DFT results

## stannite ZnCu2GeS4 [I-42m], Sn replacing S (SnS), with 6.25% tin
r²SCAN+rVV10 results
computed highest occupied to lowest unoccupied eigenvalue gap: 0.000 eV

## Ga3Hf [Fmmm]
DFT-r2SCAN results
589 nm reflectivity: 55.46 %
index of refraction at 589 nm: 5.391
optical constant k at λ = 589 nm: 2.752
index of refraction at 193 nm: 1.165
optical constant k at λ = 193 nm: 2.718

## Cu4Ni2Sc [I4/mmm], Lu replacing Sc (LuSc), sublattice concentration 1/4
DFT-PBEsol results
ΔE_sub: -0.1 eV

## CaLa2RuO6 [P21/c]
DFT (LDA) results
maximum site-projected spin moment: 1.372 Bohr magnetons